With r²SCAN+rVV10, we obtain for (001)-oriented polar orthorhombic Hf$_{0.5}$Zr$_{0.5}$O$_{2}$ (space group Pca2_1) between short-circuited (0001)-oriented rhenium electrodes (8 cation planes thick, ordered alloy, hcp Re strained to fit the film, abrupt single-domain model, polarization counted from cubic fluorite) (remark: this method missed its lab check; the electrode is strained by up to 5.5%; includes any change in the interface's bonding) an electron barrier change ΔΦ$_{n}$ upon polarization switching (away from the electrode minus toward it) of -0.92 eV and an effective electrode screening length (λ$_{eff}$) of -0.064 Å.

With PBEsol on r²SCAN+rVV10 geometries, we obtain for a (001)-oriented ferroelectric PbTiO$_{3}$ film (P4mm) sandwiched between short-circuited cobalt-terminated CoAl(001) electrodes (16 cation planes thick, ending in TiO2 below and PbO above, CsCl-type CoAl strained to fit the film, abrupt single-domain model, at the top electrode) (remark: the same calculation in r2SCAN+rVV10 missed its lab check; carriers spilled into the film in r2SCAN+rVV10, so barriers and fields reflect a pinned band edge, not the interface; sensitive to spin; includes any change in the interface's bonding) an electron barrier change ΔΦ$_{n}$ upon polarization switching (away from the electrode minus toward it) of 0.73 eV.

With LDA on r²SCAN+rVV10 geometries, we obtain for a (001)-oriented ferroelectric PbZr$_{0.5}$Ti$_{0.5}$O$_{3}$ film (P4mm) sandwiched between short-circuited iridium-terminated IrAl(001) electrodes (16 cation planes thick, ending in (Zr,Ti)O2 below and PbO above, ordered alloy, CsCl-type IrAl strained to fit the film, abrupt single-domain model, at the bottom electrode) (remark: the same calculation in r2SCAN+rVV10 missed its lab check; the electrode is strained by up to 5.7%; sensitive to the k-mesh; carriers spilled into the film in r2SCAN+rVV10, so barriers and fields reflect a pinned band edge, not the interface; includes any change in the interface's bonding) an electron barrier change ΔΦ$_{n}$ upon polarization switching (away from the electrode minus toward it) of 1.23 eV.

Calculations on a w-GaN(0001) capacitor with LaO-terminated LaNiO$_{3}$(001) electrodes under short-circuit boundary conditions (8 cation planes thick, cubic perovskite LaNiO3 strained to fit the film, single domain) with PBEsol with a finer k-mesh on r²SCAN+rVV10 geometries (remark: the same calculation in r2SCAN+rVV10 missed its lab check; an electrode reconstructed; an interface reacted; includes any change in the interface's bonding) yield an electron barrier change ΔΦ$_{n}$ upon polarization switching (away from the electrode minus toward it) of 0.89 eV.

With TASK on r²SCAN+rVV10 geometries, we obtain for (001)-oriented polar orthorhombic Hf$_{0.5}$Zr$_{0.5}$O$_{2}$ (space group Pca2_1) between short-circuited (110)-oriented iridium electrodes (8 cation planes thick, ordered alloy, fcc Ir strained to fit the film, abrupt single-domain model, polarization counted from cubic fluorite) (remark: the same calculation in r2SCAN+rVV10 missed its lab check; includes any change in the interface's bonding) an electron barrier change ΔΦ$_{n}$ upon polarization switching (away from the electrode minus toward it) of -0.39 eV.

Calculations on the Pt(111)/Pca2_1-Hf$_{0.5}$Zr$_{0.5}$O$_{2}$(111)/Pt(111) junction in short circuit (6 cation planes thick, ordered alloy, fcc Pt strained to fit the film, abrupt single-domain model, polarization counted from cubic fluorite, with 1/2 O removed and 1/2 N added for each outermost cation at its top interface, at the top electrode) with r²SCAN+rVV10 (remark: this method missed its lab check; an electrode reconstructed; includes any change in the interface's bonding) yield an electron barrier change ΔΦ$_{n}$ upon polarization switching (away from the electrode minus toward it) of -0.12 eV and an effective electrode screening length (λ$_{eff}$) of -0.017 Å.

Calculations on a tetragonal P4mm PbZr$_{0.5}$Ti$_{0.5}$O$_{3}$(001) slab between two VN(001) contacts held at the same potential (17 cation planes thick, ending in (Zr,Ti)O2, ordered alloy, rock-salt VN strained to fit the film, abrupt single-domain model) with spin-polarized r²SCAN+rVV10 on geometries relaxed without spin (remark: the same calculation in r2SCAN+rVV10 missed its lab check; sensitive to spin; carriers spilled into the film in r2SCAN+rVV10, so barriers and fields reflect a pinned band edge, not the interface; includes any change in the interface's bonding) yield an electron barrier change ΔΦ$_{n}$ upon polarization switching (away from the electrode minus toward it) of 1.02 eV.

Calculations on (111)-oriented polar orthorhombic Hf$_{0.5}$Zr$_{0.5}$O$_{2}$ (space group Pca2_1) between short-circuited (0001)-oriented ruthenium electrodes (6 cation planes thick, ordered alloy, hcp Ru strained to fit the film, abrupt single-domain model, polarization counted from cubic fluorite, with Ta in place of the metal of the electrode's first plane at its top interface, at the bottom electrode) with TASK on r²SCAN+rVV10 geometries (remark: the same calculation in r2SCAN+rVV10 missed its lab check; an electrode reconstructed; includes any change in the interface's bonding) yield an electron barrier change ΔΦ$_{n}$ upon polarization switching (away from the electrode minus toward it) of -0.30 eV.

Calculations on (111)-oriented polar orthorhombic ZrO$_{2}$ (space group Pca2_1) between short-circuited (0001)-oriented ruthenium electrodes (6 cation planes thick, hcp Ru strained to fit the film, abrupt single-domain model, polarization counted from cubic fluorite, with 1 O removed for each outermost cation at its top interface, at the bottom electrode) with PBEsol with a finer k-mesh on r²SCAN+rVV10 geometries (remark: the same calculation in r2SCAN+rVV10 missed its lab check; includes any change in the interface's bonding) yield an electron barrier change ΔΦ$_{n}$ upon polarization switching (away from the electrode minus toward it) of -0.25 eV.

With RPBE on r²SCAN+rVV10 geometries, we obtain for the Pd(001)/P4mm-PbZr$_{0.5}$Ti$_{0.5}$O$_{3}$(001)/Pd(001) junction in short circuit (16 cation planes thick, ending in (Zr,Ti)O2 below and PbO above, ordered alloy, fcc Pd strained to fit the film, single domain, at the bottom electrode) (remark: the same calculation in r2SCAN+rVV10 missed its lab check; sensitive to the k-mesh; sensitive to spin; an interface reacted; includes any change in the interface's bonding) an electron barrier change ΔΦ$_{n}$ upon polarization switching (away from the electrode minus toward it) of 1.19 eV.

With spin-polarized r²SCAN+rVV10 on geometries relaxed without spin, we obtain for a w-Al$_{0.67}$Sc$_{0.33}$N(0001) capacitor (Pt(111) electrodes, shorted, V = 0) (8 cation planes thick, ordered alloy with zigzag chains of the rarer cation, fcc Pt strained to fit the film, single domain, with 1/3 O added for each outermost cation at its top interface, at the top electrode) (remark: the same calculation in r2SCAN+rVV10 missed its lab check; an interface reacted; includes any change in the interface's bonding) an electron barrier change ΔΦ$_{n}$ upon polarization switching (away from the electrode minus toward it) of 0.58 eV.

With LDA on r²SCAN+rVV10 geometries, we obtain for the Cr(111)/Pca2_1-HfO$_{2}$(111)/Cr(111) junction in short circuit (6 cation planes thick, bcc Cr strained to fit the film, abrupt single-domain model, polarization counted from cubic fluorite) (remark: the same calculation in r2SCAN+rVV10 missed its lab check; the electrode is strained by up to 5.6%; sensitive to spin; includes any change in the interface's bonding) an electron barrier change ΔΦ$_{n}$ upon polarization switching (away from the electrode minus toward it) of -0.39 eV.

With TASK on r²SCAN+rVV10 geometries, we obtain for an MFM capacitor at V = 0 (film: Pca21 Hf$_{0.5}$Zr$_{0.5}$O$_{2}$ (001), both electrodes: TaN (111) with Ta termination) (8 cation planes thick, ordered alloy, rock-salt TaN strained to fit the film, abrupt single-domain model, polarization counted from cubic fluorite) (remark: the same calculation in r2SCAN+rVV10 missed its lab check; an electrode reconstructed; includes any change in the interface's bonding) an electron barrier change ΔΦ$_{n}$ upon polarization switching (away from the electrode minus toward it) of -0.93 eV.

With TASK on r²SCAN+rVV10 geometries, we obtain for (001)-oriented polar orthorhombic ZrO$_{2}$ (space group Pca2_1) between short-circuited (110)-oriented molybdenum electrodes (8 cation planes thick, bcc Mo strained to fit the film, abrupt single-domain model, polarization counted from cubic fluorite, with 1/2 O added and 1/2 H added for each outermost cation at its top interface, at the bottom electrode) (remark: the same calculation in r2SCAN+rVV10 missed its lab check; includes any change in the interface's bonding) an electron barrier change ΔΦ$_{n}$ upon polarization switching (away from the electrode minus toward it) of 0.03 eV.

Calculations on a shorted capacitor of polar (Pca21) Hf0.5Zr0.5O2 (001) on Ti-ended TiN(111) and under Mo(110) (8 cation planes thick, ordered alloy, rock-salt TiN and bcc Mo strained to fit the film, abrupt single-domain model, polarization counted from cubic fluorite, at the top electrode) with PBEsol on r²SCAN+rVV10 geometries (remark: the same calculation in r2SCAN+rVV10 missed its lab check; includes any change in the interface's bonding) yield an electron barrier change ΔΦ$_{n}$ upon polarization switching (away from the electrode minus toward it) of -0.14 eV.

With PBEsol on r²SCAN+rVV10 geometries, we obtain for a shorted capacitor of polar (Pca21) Hf0.5Zr0.5O2 (001) between Mo(110) electrodes (8 cation planes thick, ordered alloy, bcc Mo strained to fit the film, abrupt single-domain model, polarization counted from cubic fluorite, with Zn in place of all the outermost cations and 1 O removed for each outermost cation at its top interface, at the top electrode) (remark: the same calculation in r2SCAN+rVV10 missed its lab check; includes any change in the interface's bonding) an electron barrier change ΔΦ$_{n}$ upon polarization switching (away from the electrode minus toward it) of 0.65 eV.